Calculated properties

When orthorhombic Ca3YLu2Co6 (Cmmm) is calculated with PET-OMat-S (machine-learned potential), the E_form is 0.12 eV/atom.

When monoclinic MoOBr2I2 (C2/m) is calculated with vdW-DF-cx, the E_form is -1.06 eV/atom.

When TiZn2 (P-3m1) is calculated with WC, the E_form is -0.16 eV/atom.

When IrAsTe (Pmn21) is calculated with DFT-HSE06 (remark: doubtful: it includes the strain energy of another functional's geometry), the E_form is -0.63 eV/atom.

When tetragonal ordered InAs0.5Sb0.5 (P-4m2) is calculated with SCAN, the E_form is -0.23 eV/atom.

We ran DFT-PBEsol on PdPtGeSi (Pmc21) and found that its E_form is -0.58 eV/atom.

We ran LAK on hexagonal LaPdSi (P6_3/mmc) and found that its E_form is -0.89 eV/atom.

We ran DFT-HSE06 on orthorhombic BaLu2O4 (Cmcm) and found that its E_form is -3.35 eV/atom.

When monoclinic InGaP2O8 (C2) is calculated with DFT-r2SCAN, the E_form is -2.22 eV/atom.

When tetragonal MoRh2Zn (P4/mmm) is calculated with RPA@r²SCAN, the E_form is -0.33 eV/atom.

We ran DFT-HSE06 on orthorhombic Ti2CoN (Cmcm) and found that its E_form is -0.86 eV/atom.

We ran optB86b-vdW on Fe2Zn2OSe3 (C222) (remark: doubtful: it includes the strain energy of another functional's geometry) and found that its E_form is -0.47 eV/atom.